Calculated properties

Calculations on a substitutional C impurity at the Si site adjacent to a substitutional S impurity at the O site (CSi–SO) in alpha-quartz SiO2 [P3221] (charge 0, atom: Si with 3 O at 1.61 to 1.62 Å and 1 S at 2.09 Å, 2.1 Å from the defect) with PBEsol ΔSCF on r²SCAN geometries (remark: such values missed their lab check; the frozen core may make Si's shifts 10 to 20% too large) yield a Si 2p XPS chemical shift relative to the defect-free host of -0.37 eV.
With PBEsol ΔSCF on r²SCAN geometries, we obtain for In on Si's site next to Se on Si's site in diamond cubic Si [Fd-3m] (charge +1, atom: Si with 3 Si at 2.34 to 2.36 Å and 1 Se at 2.45 Å, 2.5 Å from the defect) (remark: such values missed their lab check; one k-point can split like atoms by about 0.3 eV; the frozen core may make Si's shifts 10 to 20% too large; less sure, as charge may have moved towards the hole) a Si 2p XPS chemical shift relative to the defect-free host of 1.03 eV.